Calculated properties

film of hexagonal Tc(10-11) on tetragonal Cu2CdSnS4(103) / r²SCAN+rVV10 with HSE06 band edges (remark: this method failed a lab check: a barrier's change between two metals on one substrate) / electron barrier: 0.52 eV / hole barrier: 0.55 eV
film of tetragonal In(101) on tetragonal AlInP2(100) [zincblende (110)] / r²SCAN+rVV10 with HSE06 band edges (remark: this method failed a lab check: a barrier's change between two metals on one substrate) / electron barrier: 1.27 eV / hole barrier: 0.91 eV
Pm-3m TiRu(110) on Fdd2 Au2O3(010) / r²SCAN+rVV10 with HSE06 band edges (remark: this method failed a lab check: a barrier's change between two metals on one substrate) / electron barrier: 0.86 eV / hole barrier: 1.65 eV
film of TaN(11-20) (P-62m) on orthorhombic PtO2(110) / r²SCAN+rVV10 with HSE06 band edges (remark: this method failed a lab check: a barrier's change between two metals on one substrate) / electron barrier: 0.86 eV / hole barrier: 1.25 eV
P6/mmm LaGa2(0001) on P63/mmc MoTe2(0001) / r²SCAN+rVV10 with HSE06 band edges (remark: this method failed a lab check: a barrier's change between two metals on one substrate) / electron barrier: 0.53 eV / hole barrier: 0.67 eV
film of hexagonal V2AlC(0001) on monoclinic ScAl3N4(010) [wurtzite (11-20)] / r²SCAN+rVV10 with HSE06 band edges (remark: this method failed a lab check: a barrier's change between two metals on one substrate) / electron barrier: 1.37 eV / hole barrier: 3.67 eV
Pd2Ga on GaN(0001) / r²SCAN with HSE06 band edges (remark: this method failed its lab check) / electron barrier: 0.99 eV / hole barrier: 2.16 eV
YSi on Si(001), with segregated Te / r²SCAN with HSE06 band edges (remark: this method failed its lab check) / electron barrier: 0.38 eV / hole barrier: 0.74 eV
film of orthorhombic ScGe(010) on cubic LaP(100) / r²SCAN+rVV10 with HSE06 band edges (remark: this method failed a lab check: a barrier's change between two metals on one substrate) / electron barrier: -0.45 eV / hole barrier: 0.52 eV
Zr–AlAs(001) interface / r²SCAN with HSE06 band edges (remark: this method failed a lab check: a barrier's change between two contacts on one III–V crystal; this method failed a lab check: a barrier's change between two nitrides or other such compounds on Si or Ge) / electron barrier: 0.37 eV / hole barrier: 1.62 eV
Ag3In–AlN(0001) interface / r²SCAN with HSE06 band edges (remark: this method failed its lab check) / electron barrier: 2.33 eV / hole barrier: 3.28 eV
Zr2Rh–GaN(10-10) interface / r²SCAN with HSE06 band edges (remark: this method failed its lab check) / electron barrier: 0.64 eV / hole barrier: 2.51 eV